Computed values

Tetrakis(dimethylamido)molybdenum adsorbed on a full inhibitor layer of aniline (bound by aniline → C6H6N* + ½ H2; 2.7 per nm²) on bare W(110) (1.48 nm² cell) was studied in rev-vdW-DF2//r2SCAN+rVV10 (remark: not checked against measurements), where its molecular E_ads, negative for exothermic adsorption equals -0.71 eV.